Calculated properties

HfO2(001) (monoclinic, clean surface), surface Hf atom (bonded to 6 O; 0.9 Å below the adsorbate-free surface's top heavy atom) beside reacted iPrOH (split into C3H7O (on Hf) and H (on O)), 0.95 nm⁻² coverage
functional: r²SCAN ΔSCF on r²SCAN+rVV10 geometries
remark: its lab check passed, but had no case like this; the surface is metastable, as it has a lower form; its calibration, in a metal, may not carry over; other products may be lower; less sure for a transition metal in a compound
core-level Hf 4f7/2 binding energy (from the vacuum level of the adsorbate-free surface, calibrated to one measured line): 22.20 eV